Simulation summary

We ran r2SCAN meta-GGA on Ag1 Au1 Zr1 (I4mm) and found that its atomic volume is 18.8 Å3/atom.
When Ba1 H1 Mg1 P1 (P4/nmm) is calculated with SCAN+rVV10, the atomic volume is 21.8 Å3/atom.
We ran PET-OMat-S (machine-learned potential) on Al1 Mo5 Nb6 (Immm) and found that its bulk modulus B$_0$ is 197 GPa.
When 15R-SiC (R3m) (sheared by +0.75% between the [11$\bar{2}$0] and [1$\bar{1}$00] axes) is calculated with BLYP, the calculated electronic band gap is 2.20 eV. In the lab, unstrained SiC (15R, R3m) shows a band gap of 2.99 eV (indirect, exciton gap).
When C5 Hf2 Nb2 W1 (R3m) (under biaxial strain of +1.6% in the (0001) plane) is calculated with HSE12s, the calculated electronic band gap is 0.00 eV.
When Br6 C2 Ca1 O6 S2 (R$\bar{3}$) is calculated with LC-ωPBE, the calculated electronic band gap is 10.48 eV.
When Ba2VO3H (Immm) is calculated with HSE06 hybrid DFT, the atomic volume is 14.8 Å3/atom.
We ran SevenNet-0 (machine-learned potential) on Al2 Hf1 Ti2 Zn2 (Cm) (Cm ordering, 70% unlike pairs) and found that its enthalpy of formation is -0.34 eV/atom.
When C$_8$H$_9$NOS (P$\bar{1}$) (under an applied pressure of 4.5 GPa) is calculated with GW (G0W0 from r2SCAN), the calculated electronic band gap is 5.32 eV.
When Au1 Nb6 Pd3 (Amm2) is calculated with PET-OMat-S (machine-learned potential), the enthalpy of formation is -0.23 eV/atom.
We ran r2SCAN meta-GGA on Ag3AuCd2O8 (P-1) (-3.6% biaxial strain in the (010) plane, other dimensions held) (remark: doubtful) and found that its direction-averaged hole mass m$_h$ (harmonic mean) is 2.631 m_e.
We ran SevenNet-0 (machine-learned potential) on Cd1 Ge2 O4 Zn1 (Cmmm) and found that its min. optical phonon freq. at Γ (imag. as negative) is -397.9 cm⁻¹.
We ran HSE06 hybrid DFT on Au6 In1 Sr2 (Fm$\bar{3}$m) (under an applied pressure of 2 GPa) and found that its mean density of states in a window of roughly ±0.2 eV centred on E$_F$ is 0.182 states/eV per atom.
When K2PtF6 (P-3m1) is calculated with rev-vdW-DF2 (remark: doubtful), the electron effective mass is 3.05 m_e.
We ran vdW-DF-cx on Cl2 F2 K1 Mn1 (P4/mmm) and found that its magnetic moment per atom is 0.67 Bohr magnetons per atom.
When Pb2 S1 Sn4 Te5 (P3m1) is calculated with r2SCAN meta-GGA, the crystal density is 6.803 g/cm3, the mean nearest-neighbor separation is 3.127 Å, the length of lattice vector a is 4.478 Å, the unit-cell parameter c is 21.92 Å and the mean bond length between the Pb site and its 6 nearest neighbours is 3.197 Å.
When P4 Tb3 Zr1 (Cmmm) is calculated with PET-OMat-S (machine-learned potential) (remark: without LO-TO splitting), the highest phonon wavenumber at q = 0 (without LO–TO splitting) is 330 cm⁻¹.
We ran r2SCAN meta-GGA on C1 Hf3 N2 Nb1 (Imm2) (-1% [001] uniaxial strain) and found that its length of lattice vector a is 4.445 Å, its length of lattice vector b is 4.564 Å, its unit-cell parameter c is 9.013 Å, its crystal density is 12.14 g/cm3, its mean nearest-neighbor separation is 2.194 Å and its distance from carbon to the closest atom in its first coordination shell is 2.227 Å.
When Be1 Ge2 Hg1 P4 (I$\bar{4}$) is calculated with DFT (PBEsol), the calculated electronic band gap is 0.78 eV.
When Al2 Co4 Cr1 Ni1 (R$\bar{3}$m) is calculated with SevenNet-0 (machine-learned potential), the atomic volume is 11.4 Å3/atom.
When Pd3 Si4 (R$\bar{3}$m) (under biaxial strain of -2.4% in the (0001) plane) is calculated with PET-MAD-S 1.6 (machine-learned potential), the strain energy E$_s$ is 11.49 meV atom⁻¹ and the average in-plane stress (tensile positive) is -5.056 GPa.
When Cs3RbSe2 (Fmmm) is calculated with SevenNet-0+D3(BJ) (machine-learned potential), the Hill shear modulus is 4.80 GPa, the modulus of elasticity (Hill average) is 12.91 GPa, the highest Γ-point phonon frequency of the simulation cell is 92.01 cm⁻¹, the configurational energy (P$\bar{4}$m2 ordering taken as zero) is -0.976 meV atom⁻¹, the VRH Poisson's ratio is 0.344 and the speed of sound (longitudinal, polycrystalline) is 2.330 km s⁻¹.
When Ag1 Au2 Sn4 (R$\bar{3}$m) is calculated with WC, the mean density of states in a window of roughly ±0.2 eV centred on E$_F$ is 0.413 states/eV per atom.
When Pb2 S3 Se1 (Pma2) is calculated with revPBE0, the calculated electronic band gap is 1.10 eV.
We ran DFT-LDA on O1 Ti1 (P$\bar{6}$2m) and found that its mean density of states in a window of roughly ±0.2 eV centred on E$_F$ is 0.154 states/eV per atom.
We ran HSE06 hybrid DFT on As4 Hg1 Mg4 Zn1 (P3m1) (-3% [0001] uniaxial strain) and found that its lowest photon energy hν with α ≥ 10 μm⁻¹ is 1.980 eV, its 589 nm reflectivity is 38.43 %, its n(589 nm) is 4.151, its extinction coefficient at 589 nm is 0.661, its n(193 nm) is 1.347 and its extinction coefficient at 193 nm is 2.631.
When Ca1 Cd1 H1 P1 (R$\bar{3}$m) (using the CaZnPH cell parameters) is calculated with MS-B86bl, the electron effective mass is 0.51 m_e.
We ran DFT (PBEsol) on Hg1 Pb3 S6 Sn2 (C2/m) (using the Pb$_3$Sn$_2$HgSe$_6$ cell parameters) and found that its calculated smallest valence-to-conduction band gap at the same k-point is 0.431 eV.
We ran HSE12 on Cr2 Hf1 N5 Ti2 (R3m) (under biaxial strain of +0.8% in the (0001) plane) and found that its atomic volume is 9.7 Å3/atom.
When Cd2 Pb1 S1 Se2 (Cm) (using the HgCd$_2$SSe$_2$ cell parameters) is calculated with SCAN, the calculated smallest valence-to-conduction band gap at the same k-point is 1.824 eV.
We ran DFT-LDA on C2 Si1 Ti1 (P6$_3$mc) and found that its atomic volume is 11.3 Å3/atom.
We ran DFT (PBEsol) on In2 Mg1 S2 Se2 (C2) (remark: doubtful) and found that its ε$_s$ is 9.7.